We ran r2SCAN on LaTe deposited on AlGaN2 (000-1) and found that its γ_int is 1.79 J m⁻².

When SrTiO3 (100) with a V3B4 (001) overlayer is calculated with r²SCAN+rVV10, the minimum atom–atom distance between film and substrate is 1.87 Å and the interfacial dipole is -0.18 eV.

When MnAs deposited on GaSb (001) is calculated with r²SCAN with HSE06 band edges (remark: this method failed a lab check: a barrier's change between two contacts on one III–V crystal; this method failed a lab check: a barrier's change between two nitrides or other such compounds on Si or Ge), the Schottky barrier to the conduction band is 0.41 eV and the Schottky barrier to the valence band is 0.13 eV.

When MoSeTe on WTe2 is calculated with HSE06 with r²SCAN's spin-orbit shift, the computed band gap of WTe2 is 1.139 eV and the computed band gap of MoSeTe is 1.592 eV.

When Ni (100) with a ScSe (100) overlayer is calculated with r²SCAN+rVV10, the ideal work of separation is 2.56 J m⁻², the minimum atom–atom distance between film and substrate is 2.27 Å and the ΔΦ (ScSe relative to Ni) is -2.04 eV.

We ran r²SCAN+rVV10 on AlB2-type YSi2 (10-11) with an α-W (110) overlayer and found that its ideal work of separation is 3.83 J m⁻², its minimum atom–atom distance between film and substrate is 2.46 Å and its ΔΦ (W relative to YSi2) is 0.81 eV.

We ran r2SCAN on the a-Si0.8Nd0.2O1.9/4H-SiC interface (remark: a learned potential made the glass) and found that its gate insulator density ρ_ins is 3.205 g/cm^3 and its ε_inf (insulator) is 2.497.

We ran r²SCAN+rVV10 on TiO2 (100) [P42/mnm] with an InPS4 (100) overlayer and found that its ideal work of separation is 0.38 J m⁻², its minimum atom–atom distance between film and substrate is 2.14 Å and its interfacial dipole is -0.31 eV.

When Pnma Cr3C(010) on R-3m SrCN2(11-20) is calculated with r²SCAN+rVV10 (remark: this method failed a lab check: work of separation), the ideal work of separation is 1.84 J m⁻².

We ran r²SCAN+rVV10 with HSE06 band edges on a film of NbO2 (101) on ZrSe2 (0001) and found that its valence band offset ΔEv (positive if lower in ZrSe2) is -0.59 eV and its conduction band offset ΔEc (positive if lower in ZrSe2) is 0.08 eV.

When Ti2AlN (0001) with a Zr3Al3C5 (0001) overlayer is calculated with r²SCAN+rVV10, the ideal work of separation is 3.31 J m⁻², the minimum atom–atom distance between film and substrate is 2.18 Å and the ΔΦ (Zr3Al3C5 relative to Ti2AlN) is -0.32 eV.

We ran HSE06 + SOC on the Al0.75Ga0.25As–In0.5625Ga0.4375P heterointerface, (110) orientation, at the in-plane lattice constant of GaAs and found that its conduction band offset ΔEc (positive if lower in Al0.75Ga0.25As) is -0.126 eV, its valence band offset ΔEv (positive if lower in In0.5625Ga0.4375P) is 0.022 eV, its computed band gap of Al0.75Ga0.25As is 1.954 eV and its computed band gap of In0.5625Ga0.4375P is 1.851 eV.